{"compound": "RbHfS2", "space_group": "P6_3/mmc, hexagonal", "method": "r²SCAN+rVV10", "plasma energy (minimum over polarisation directions) [eV]": 1.22, "solar absorptance of a flat surface [%]": 59, "plasmonic quality factor −ε_1/ε_2 at 633 nm": 0.00, "reflectivity at 633 nm [%]": 11}
{"compound": "PtAsS", "space_group": "P2_13, cubic", "system": "wavelength: 633, thickness: 200", "method": "PBEsol", "plasma energy (minimum over polarisation directions) [eV]": 3.38, "reflectivity at 633 nm [%]": 34, "plasmonic quality factor −ε_1/ε_2 at 633 nm": 0.00, "lightness in CIE L*a*b* colour space": 70, "a* (CIE 1976 L*a*b*)": -6, "b* component in CIE L*a*b* color space": -2}
{"compound": "YBF", "space_group": "Cmcm, orthorhombic", "method": "r²SCAN+rVV10", "plasma energy (minimum over polarisation directions) [eV]": 1.09, "solar absorptance of a flat surface [%]": 58, "plasmonic quality factor −ε_1/ε_2 at 633 nm": 0.00, "reflectivity at 633 nm [%]": 43, "visible light transmittance of a film 10 nm thick [%]": 82, "difference in reflectivity between polarization directions at a wavelength of 633 nm [points]": 70}
{"compound": "Sr3Tl2Ge", "space_group": "Cmcm, orthorhombic", "system": "wavelength: 633, thickness: 10", "method": "PBE", "plasma energy (minimum over polarisation directions) [eV]": 1.18, "reflectivity at 633 nm [%]": 53, "plasmonic quality factor −ε_1/ε_2 at 633 nm": 0.14, "lightness in CIE L*a*b* colour space": 79, "a* (CIE 1976 L*a*b*)": -1, "b* component in CIE L*a*b* color space": 1}
{"compound": "YSeS", "space_group": "P2_1/c, monoclinic", "method": "r²SCAN+rVV10", "plasma energy (minimum over polarisation directions) [eV]": 0.87, "solar absorptance of a flat surface [%]": 59, "plasmonic quality factor −ε_1/ε_2 at 1064 nm": 0.00, "reflectivity at 1064 nm [%]": 43, "visible light transmittance of a film 10 nm thick [%]": 46, "difference in reflectivity between polarization directions at a wavelength of 1064 nm [points]": 33}
{"compound": "HfBH", "space_group": "R-3m, rhombohedral", "system": "wavelength: 633, thickness: 10", "method": "PBEsol", "plasma energy (minimum over polarisation directions) [eV]": 4.36, "reflectivity at 633 nm [%]": 55, "plasmonic quality factor −ε_1/ε_2 at 633 nm": 0.13, "lightness in CIE L*a*b* colour space": 77, "a* (CIE 1976 L*a*b*)": 1, "b* component in CIE L*a*b* color space": 7}
{"compound": "Mg4Pt5ZnGe5", "space_group": "I-4, tetragonal", "system": "wavelength: 633, thickness: 10", "method": "PBEsol", "plasma energy (minimum over polarisation directions) [eV]": 6.03, "principal plasma energy ratio ħω_p,mid/ħω_p,max": 0.98, "reflectivity at 633 nm [%]": 81, "plasmonic quality factor −ε_1/ε_2 at 633 nm": 2.28, "lightness in CIE L*a*b* colour space": 85, "a* (CIE 1976 L*a*b*)": 1}
{"compound": "LuAl2B6", "space_group": "P6/mmm, hexagonal", "system": "wavelength: 633, thickness: 10", "method": "PBEsol", "plasma energy (minimum over polarisation directions) [eV]": 5.57, "reflectivity at 633 nm [%]": 50, "plasmonic quality factor −ε_1/ε_2 at 633 nm": 0.23, "lightness in CIE L*a*b* colour space": 68, "a* (CIE 1976 L*a*b*)": 12, "b* component in CIE L*a*b* color space": 5}